DFT results

According to DFT-r2SCAN, WReB4 (P-6m2) has a calculated bandgap energy of 0.00 eV.
At the DFT-HSE06 level, V₂Mo₃O₁₄ (#143) shows a calculated bandgap energy of 3.18 eV.
According to G0W0 with spin-orbit coupling, CsKI2 (R-3m) has a calculated bandgap energy of 6.12 eV.
At the DFT-HSE06 level, Cs₂WO₃(TeO₃) (#11) shows a calculated bandgap energy of 3.90 eV.
According to HSE06 with spin-orbit coupling, silicon monoselenide (SiSe) (#36) has a calculated bandgap energy of 0.91 eV.
According to DFT-HSE06, Pb₂NiTeO₆ (#12) has a calculated bandgap energy of 3.53 eV.
According to an optimally tuned hybrid with spin-orbit coupling, GaSeCl (#164) has a calculated bandgap energy of 4.29 eV.
At the DFT-r2SCAN level, LiAlWSiN4 (R3m) shows a calculated bandgap energy of 1.08 eV.
According to DFT-r2SCAN, Mn₃Co₂ (#139) has a calculated bandgap energy of 0.00 eV.
At the DFT-r2SCAN level, Be₁₂AlB₆ (#12) shows a calculated bandgap energy of 0.00 eV.
According to DFT-HSE06, Mg₂W₃O₈ (#186) has a calculated bandgap energy of 3.08 eV.
According to r2SCAN0, Rb₃ReO₅ (#2) has a calculated bandgap energy of 5.48 eV.